{"formula": "Ac2NiMnO6", "sg": "C2/m", "xc": "HSE", "theoretical smallest direct band-gap energy E_g,dir [eV]": 3.31, "theoretical SOC-corrected band gap [eV]": 2.37}
{"formula": "Sc3IrIn3Si2", "sg": "P-62m", "xc": "r²SCAN", "average Sc Bader charge [e]": 1.53, "average Ir Bader charge [e]": -1.85, "average In Bader charge [e]": 0.10, "average Si Bader charge [e]": -1.52}
{"formula": "ThFe2Al10", "sg": "Cmcm", "xc": "r²SCAN", "enthalpy of formation [eV atom⁻¹]": -0.29}
{"formula": "Sc6Si2SbSe3", "sg": "C2/m", "xc": "r²SCAN", "imaginary part of the interband dielectric function at 0.5 eV": 1.1, "imaginary part of the interband dielectric function at 0.75 eV": 5.2, "imaginary part of the interband dielectric function at 1 eV": 10, "imaginary part of the interband dielectric function at 1.25 eV": 14, "imaginary part of the interband dielectric function at 1.5 eV": 15, "imaginary part of the interband dielectric function at 2 eV": 13}
{"formula": "ScFePt6", "sg": "P4/mmm", "xc": "r²SCAN", "ω_p [eV]": 4.46, "√⟨v_F²⟩ [×10⁵ m/s]": 4.28, "ρ_0 × λ [×10⁻¹⁶ Ω m²]": 11.8, "minimum plasma frequency [eV]": 3.94, "ω_p,max [eV]": 4.69, "resistivity scaling figure of merit ρλ for the best axis [×10⁻¹⁶ Ω m²]": 10.9}
{"formula": "C4H16Cd2O15S", "sg": "C2/c", "xc": "r²SCAN+rVV10", "enthalpy of formation [eV atom⁻¹]": -1.06}
{"formula": "EuNpO3", "sg": "Pnma", "xc": "r²SCAN", "magnetic moment per atom [Bohr magnetons per atom]": 2.00}
{"formula": "Na4CdZnSi4O12", "sg": "C2", "xc": "r²SCAN shifted to the HSE06 gap", "long-wavelength refractive index": 1.57, "high-frequency dielectric constant ε_∞": 2.47, "refractive index at 589 nm": 1.58, "long-wavelength birefringence": 0.006, "birefringence value (Δn) at λ = 589 nm": 0.006, "V-number": 57}
{"formula": "EuNi4B", "sg": "P6/mmm", "xc": "r²SCAN", "imaginary part of the interband dielectric function at 3 eV": 12, "imaginary part of the interband dielectric function at 5 eV": 6.6}
{"formula": "V5Cr4Au", "sg": "P4/mmm", "xc": "r²SCAN", "per-atom electron population of the occupied V(3d) states": 3.9, "centroid of the occupied V 3d PDOS (E_F = 0) [eV]": -1.62, "per-atom electron population of the occupied Cr(3d) states": 5.2, "centroid of the occupied Cr 3d PDOS (E_F = 0) [eV]": -1.68, "per-atom electron population of the occupied Au(5d) states": 9.6, "centroid of the occupied Au 5d PDOS (E_F = 0) [eV]": -5.58}
{"formula": "InS", "sg": "R3m", "xc": "r²SCAN shifted to the HSE06 gap", "theoretical offset of the absorption onset above the band gap [eV]": 0.75, "optical absorption edge at 10 μm⁻¹ (direct transitions only) [eV]": 2.09, "optical absorption coefficient for vertical transitions at a wavelength of 589 nm [per μm]": 12, "ideal solar cell efficiency η (thickness L = 0.5 μm, direct absorption) [%]": 13.8}
{"formula": "KGe2SbBr8", "sg": "P-1", "xc": "r²SCAN+rVV10", "energy above the hull (EAH) [meV/atom]": 58, "cohesive energy E_c [eV atom⁻¹]": 2.76, "density [g/cc]": 3.91, "formation enthalpy with spin-orbit coupling [eV atom⁻¹]": -0.784}